First-principles data

At the PBEsol + Boltzmann transport with a constant relaxation time level, Heusler LuAu2In (r2SCAN-optimized geometry) (remark: the same calculation in r2SCAN missed its lab check on Hall coefficients for a constant mean free path; the mean Hall coefficient's sign depends on the scattering that is assumed) shows an ordinary weak-field Hall coefficient at 295 K (negative if electron-like) of -0.082 ×10⁻¹⁰ m³/C.
At the LAK + Boltzmann transport with a constant relaxation time level, Al2 C1 Mo3 (space group #213) (r2SCAN-optimized geometry) (remark: the same calculation in r2SCAN missed its lab check on Hall coefficients for a constant mean free path) shows an ordinary weak-field Hall coefficient at 295 K (negative if electron-like) of 12.6 ×10⁻¹⁰ m³/C.
According to LAK + Boltzmann transport with a constant mean free path, Ca1 In4 Rh1 (space group #51) (crystal structure from r²SCAN, cell edges b, c, a in order of increasing length) (remark: the same calculation in r2SCAN missed its lab check) has an ordinary weak-field Hall coefficient at 295 K (negative if electron-like) (field along a) of 7.24 ×10⁻¹⁰ m³/C, an ordinary weak-field Hall coefficient at 295 K (negative if electron-like) (field along b) of 3.30 ×10⁻¹⁰ m³/C, an ordinary weak-field Hall coefficient at 295 K (negative if electron-like) (field along c) of 9.54 ×10⁻¹⁰ m³/C and an ordinary weak-field Hall coefficient at 295 K (negative if electron-like) (averaged over directions) of 6.69 ×10⁻¹⁰ m³/C.
At the r2SCAN + Boltzmann transport with a constant mean free path level, CaCu5-type LaCu5 (space group P6/mmm) (r2SCAN structure) (remark: this method missed its lab check; a component's sign depends on the scattering that is assumed; so anisotropic that a polycrystal's value can lie far from the mean) shows an ordinary weak-field Hall coefficient at 295 K (negative if electron-like) (field along a) of -0.684 ×10⁻¹⁰ m³/C, an ordinary weak-field Hall coefficient at 295 K (negative if electron-like) (field along c) of -7.28 ×10⁻¹⁰ m³/C and an ordinary weak-field Hall coefficient at 295 K (negative if electron-like) (averaged over directions) of -2.88 ×10⁻¹⁰ m³/C.
At the PBEsol + Boltzmann transport with electron-phonon scattering level, breithauptite (NiSb) (remark: the same calculation in r2SCAN missed its lab check on Hall coefficients for a constant mean free path; may not be converged) shows an ordinary weak-field Hall coefficient at 295 K (negative if electron-like) (field along a) of 0.050 ×10⁻¹⁰ m³/C, an ordinary weak-field Hall coefficient at 295 K (negative if electron-like) (field along c) of -1.56 ×10⁻¹⁰ m³/C, an ordinary weak-field Hall coefficient at 295 K (negative if electron-like) (averaged over directions) of -0.487 ×10⁻¹⁰ m³/C and a phonon-limited Hall mobility at 295 K (from the means over directions) of 5.7 cm²/(V s).
According to HSE06 + Boltzmann transport with a constant mean free path, C3 La2 (space group #220) (r2SCAN-optimized geometry) (remark: the same calculation in r2SCAN missed its lab check) has an ordinary weak-field Hall coefficient at 295 K (negative if electron-like) of 3.57 ×10⁻¹⁰ m³/C.
According to LAK + Boltzmann transport with a constant relaxation time, B1 Li1 Pt3 (space group #189) (r2SCAN-optimized geometry) (remark: the same calculation in r2SCAN missed its lab check on Hall coefficients for a constant mean free path; so anisotropic that a polycrystal's value can lie far from the mean) has an ordinary weak-field Hall coefficient at 295 K (negative if electron-like) (field along a) of 1.34 ×10⁻¹⁰ m³/C, an ordinary weak-field Hall coefficient at 295 K (negative if electron-like) (field along c) of -3.33 ×10⁻¹⁰ m³/C and an ordinary weak-field Hall coefficient at 295 K (negative if electron-like) (averaged over directions) of -0.214 ×10⁻¹⁰ m³/C.
According to PBEsol + Boltzmann transport with a constant relaxation time, Hf1 Ir1 Sn1 (space group #189) (r2SCAN-optimized geometry) (remark: the same calculation in r2SCAN missed its lab check on Hall coefficients for a constant mean free path; so anisotropic that a polycrystal's value can lie far from the mean; numerically unsure, as it hardly conducts in one direction) has an ordinary weak-field Hall coefficient at 295 K (negative if electron-like) (field along a) of 10.4 ×10⁻¹⁰ m³/C, an ordinary weak-field Hall coefficient at 295 K (negative if electron-like) (field along c) of -2.17 ×10⁻¹⁰ m³/C and an ordinary weak-field Hall coefficient at 295 K (negative if electron-like) (averaged over directions) of 6.21 ×10⁻¹⁰ m³/C.
According to LAK + Boltzmann transport with a constant relaxation time, C14 Laves phase KPb2 (r2SCAN-optimized geometry) (remark: the same calculation in r2SCAN missed its lab check on Hall coefficients for a constant mean free path) has an ordinary weak-field Hall coefficient at 295 K (negative if electron-like) (field along a) of -3.56 ×10⁻¹⁰ m³/C, an ordinary weak-field Hall coefficient at 295 K (negative if electron-like) (field along c) of 0.729 ×10⁻¹⁰ m³/C and an ordinary weak-field Hall coefficient at 295 K (negative if electron-like) (averaged over directions) of -2.13 ×10⁻¹⁰ m³/C.
According to r2SCAN + Boltzmann transport with a constant mean free path, Ba3 Cd2 Sb4 (space group #12) (crystal structure from r²SCAN, cell edges b, c, a in order of increasing length) (remark: this method missed its lab check; without dispersion, so weakly bound layers or chains may lie too far apart; its Fermi surface is small, so slight doping could change this greatly; so anisotropic that a polycrystal's value can lie far from the mean) has an ordinary weak-field Hall coefficient at 295 K (negative if electron-like) (averaged over directions) of 77.2 ×10⁻¹⁰ m³/C.
According to PBEsol + Boltzmann transport with a constant relaxation time, Hf2 Ni1 P1 (space group #11) (relaxed using the r2SCAN functional, b the shortest axis and c the longest) (remark: the same calculation in r2SCAN missed its lab check on Hall coefficients for a constant mean free path; a component's sign depends on the scattering that is assumed; so anisotropic that a polycrystal's value can lie far from the mean) has an ordinary weak-field Hall coefficient at 295 K (negative if electron-like) (averaged over directions) of 1.77 ×10⁻¹⁰ m³/C.
At the HSE06 + Boltzmann transport with a constant relaxation time level, P1 Ti1 (space group #194) (r2SCAN-optimized geometry) (remark: the same calculation in r2SCAN missed its lab check on Hall coefficients for a constant mean free path; the mean Hall coefficient's sign depends on the scattering that is assumed) shows an ordinary weak-field Hall coefficient at 295 K (negative if electron-like) (field along a) of 3.07 ×10⁻¹⁰ m³/C, an ordinary weak-field Hall coefficient at 295 K (negative if electron-like) (field along c) of -2.32 ×10⁻¹⁰ m³/C and an ordinary weak-field Hall coefficient at 295 K (negative if electron-like) (averaged over directions) of 1.28 ×10⁻¹⁰ m³/C.
According to PBEsol + Boltzmann transport with a constant relaxation time, B1 La1 N1 Ni1 (space group #129) (r2SCAN-optimized geometry) (remark: the same calculation in r2SCAN missed its lab check on Hall coefficients for a constant mean free path) has an ordinary weak-field Hall coefficient at 295 K (negative if electron-like) (field along a) of -2.12 ×10⁻¹⁰ m³/C, an ordinary weak-field Hall coefficient at 295 K (negative if electron-like) (field along c) of -0.686 ×10⁻¹⁰ m³/C and an ordinary weak-field Hall coefficient at 295 K (negative if electron-like) (averaged over directions) of -1.64 ×10⁻¹⁰ m³/C.
At the HSE06 + Boltzmann transport with a constant relaxation time level, Mg1 Ru1 Sn4 (space group #140) (r2SCAN-optimized geometry) (remark: the same calculation in r2SCAN missed its lab check on Hall coefficients for a constant mean free path; the mean Hall coefficient's sign depends on the scattering that is assumed; so anisotropic that a polycrystal's value can lie far from the mean) shows an ordinary weak-field Hall coefficient at 295 K (negative if electron-like) (field along a) of 15.1 ×10⁻¹⁰ m³/C, an ordinary weak-field Hall coefficient at 295 K (negative if electron-like) (field along c) of 22.6 ×10⁻¹⁰ m³/C and an ordinary weak-field Hall coefficient at 295 K (negative if electron-like) (averaged over directions) of 17.6 ×10⁻¹⁰ m³/C.
At the LAK + Boltzmann transport with a constant mean free path level, CrB-type SrSi (r2SCAN-relaxed structure, c < a < b) (remark: the same calculation in r2SCAN missed its lab check; the mean Hall coefficient's sign depends on the scattering that is assumed; so anisotropic that a polycrystal's value can lie far from the mean) shows an ordinary weak-field Hall coefficient at 295 K (negative if electron-like) (field along a) of -26.4 ×10⁻¹⁰ m³/C, an ordinary weak-field Hall coefficient at 295 K (negative if electron-like) (field along b) of 24.0 ×10⁻¹⁰ m³/C, an ordinary weak-field Hall coefficient at 295 K (negative if electron-like) (field along c) of -7.40 ×10⁻¹⁰ m³/C and an ordinary weak-field Hall coefficient at 295 K (negative if electron-like) (averaged over directions) of -3.24 ×10⁻¹⁰ m³/C.
At the r2SCAN + Boltzmann transport with a constant mean free path level, ScAgSn (space group P-62m) (r2SCAN structure) (remark: this method missed its lab check; the bands' parts of the mean Hall coefficient nearly cancel, so unequal scattering could change even its sign; so anisotropic that a polycrystal's value can lie far from the mean) shows an ordinary weak-field Hall coefficient at 295 K (negative if electron-like) (field along a) of -19.8 ×10⁻¹⁰ m³/C, an ordinary weak-field Hall coefficient at 295 K (negative if electron-like) (field along c) of 47.4 ×10⁻¹⁰ m³/C and an ordinary weak-field Hall coefficient at 295 K (negative if electron-like) (averaged over directions) of 2.63 ×10⁻¹⁰ m³/C.